Calculations on Ni5ZnGa2 (space group I4/mmm, no. 139) with r2SCAN meta-GGA yield an atomic volume of 11 Å³/atom.
With r2SCAN meta-GGA, we obtain for La6FeIn2 (space group P-62m, no. 189) an atomic volume of 32 Å³/atom.